{"compound": "α-alumina", "space_group": "R-3c, no. 167", "system": "fluorine replacing oxygen complexed with calcium replacing aluminum, charge +1, spin 1/2, about C1 symmetry, nucleus: Ca with 5 O at 2.07 to 2.30 Å and 1 F at 2.10 Å, part of the defect, 4.06 Å from the atom with the most spin", "method": "hybrid DFT (HSE06)", "remark": "the isotropic part lacks core polarization", "isotropic ⁴³Ca hyperfine coupling a [MHz]": -11.8, "anisotropic ⁴³Ca hyperfine constant b (A∥ = a + 2b) [MHz]": -3.55}
{"compound": "wurtzite GaN", "space_group": "P63mc", "system": "Ca on Ga's site next to Sn on Ga's site, charge +1, spin 1/2, about C1 symmetry, nucleus: Ca with 5 N at 2.19 to 2.96 Å, part of the defect, 2.24 Å from the atom with the most spin", "method": "DD-PBE0 on HSE06 geometries", "remark": "the isotropic part lacks core polarization", "isotropic ⁴³Ca hyperfine coupling a [MHz]": -8.89, "anisotropic ⁴³Ca hyperfine constant b (A∥ = a + 2b) [MHz]": -7.24}
{"compound": "wurtzite aluminum nitride", "space_group": "P6₃mc, no. 186", "system": "magnesium replacing aluminum complexed with calcium replacing aluminum, charge -1, spin 1/2, about Cs symmetry, nucleus: Ca with 5 N at 2.18 to 2.89 Å, part of the defect, 2.19 Å from the atom with the most spin", "method": "DD-PBE0 on HSE06 geometries", "remark": "the isotropic part lacks core polarization", "isotropic ⁴³Ca hyperfine coupling a [MHz]": -20.4, "anisotropic ⁴³Ca hyperfine constant b (A∥ = a + 2b) [MHz]": -8.46}